First-principles data

| compound | symmetry | method | remark | result |
|---|---|---|---|---|
| CuPdFe | #12 | DFT (r2SCAN) | - | V/N 13.0 Å^3/atom |
| GaCuCOCl₄ | #2 | r²SCAN+rVV10 | - | bulk modulus 12 GPa |
| Hg₂RbF₈ | #12 | r²SCAN+rVV10 | - | nearest-neighbour bond length d(Hg–F) 1.96 Å; nearest-neighbour bond length d(Rb–F) 2.74 Å |
| Ca₄N₄Se | #62 | DFT (r2SCAN) | - | E_form -1.06 eV per atom |
| TiV2O6 | Cm | r²SCAN+U | - | single-crystal elastic constant C11 208 GPa; single-crystal elastic constant C12 90.0 GPa; single-crystal elastic constant C13 99.3 GPa; single-crystal elastic constant C22 356 GPa; single-crystal elastic constant C23 107 GPa; single-crystal elastic constant C33 307 GPa |
| Mg₆Sr₂Ge₃ | #189 | DFT (r2SCAN) | - | number of interstitial electrons per formula unit 1.40 |
| Ag₅SF₄ | #87 | DFT (r2SCAN) | - | mean Ag Bader volume 17.2 Å³; mean S Bader volume 18.3 Å³; mean F Bader volume 11.8 Å³ |
| Sn₃Y₁₀As₃ | #189 | DFT (r2SCAN) | metallic, and in good metals electrons carry most of the heat | Pugh's ductility index (B/G) 1.53; longitudinal sound velocity 4.79 km s⁻¹; shear sound velocity 2.83 km s⁻¹; average sound velocity 3.13 km s⁻¹; Debye temperature 313 K; minimum phonon thermal conductivity 0.66 W/mK |